| Crystal | Symmetry | Functional | V/N [Å³/atom] |
|---|---|---|---|
| rhombohedral Hf1 Ho3 Rb3 S8 | R-3m, #166 | r²SCAN+rVV10 | 27.4 |
| monoclinic F6 K3 Tm1 | P2_1/c, #14 | r2SCAN | 18.1 |
| trigonal Br6 Ca1 Na1 Tm1 | P-31c, #163 | r²SCAN+rVV10 | 31.3 |
| Cs3SrMg2Cl9 | P-3m1 | r²SCAN+rVV10 | 28.4 |
| Tb2Ru3Ge5 | Ibam | r2SCAN | 17.5 |
| BaSrHgSb2 | Cmc21 | r²SCAN+rVV10 | 34.7 |
| orthorhombic Hf1 Mn6 Ta5 | Cmmm, #65 | r2SCAN | 14.3 |
| NiRh4 | Immm | r2SCAN | 13.2 |